DFT results

MACE-MPA-0 (machine-learned potential) run on orthorhombic Al2BiSbO8 (space group Cmmm, #65) finished: shear modulus (Hill average) = 101.7 GPa, Young's modulus (Hill average) = 258.5 GPa, Poisson's ratio (Hill average) = 0.271, longitudinal speed of sound in a polycrystal = 7.125 km/s, transverse speed of sound in a polycrystal = 3.994 km/s, elastic Debye temperature = 592.8 K
MACE-MPA-0 (machine-learned potential) run on tetragonal TaPd4 (space group I4/m, #87) finished: shear modulus (Hill average) = 68.41 GPa, Young's modulus (Hill average) = 183.3 GPa, elastic constant C11 = 254.4 GPa, elastic constant C12 = 131.0 GPa, elastic constant C13 = 175.8 GPa, elastic constant C33 = 252.4 GPa
PET-OMat-S (machine-learned potential) run on rhombohedral In7NAs6 (space group R3m, #160) finished: shear modulus (Hill average) = 24.11 GPa, Young's modulus (Hill average) = 62.63 GPa, elastic constant C11 = 84.35 GPa, elastic constant C12 = 37.59 GPa, elastic constant C13 = 29.78 GPa, elastic constant C33 = 105.0 GPa
PET-MAD-S 1.6 (machine-learned potential) run on trigonal Al3PAsSb (space group P3m1, #156) finished: shear modulus (Hill average) = 36.02 GPa, Young's modulus (Hill average) = 91.10 GPa, elastic constant C11 = 114.7 GPa, elastic constant C12 = 39.98 GPa, elastic constant C13 = 34.03 GPa, elastic constant C33 = 135.1 GPa